Calculated properties

According to rev-vdW-DF2, the reaction Ti(CH3CH(CH3)O)2* → Ti(CH3CH(CH3)O)* + CH3CH(CH3)O* on Al-terminated γ-TiAl(110) has a Ti-O bond length in the transition state (breaking bond) of 2.85 Å, a magnitude of the imaginary frequency at the transition state in the rigid-slab approximation of 106 1/cm, a transition-state net Bader charge of the adsorbate of -0.46 e and a ZPE correction to Ea,fwd of -0.02 eV.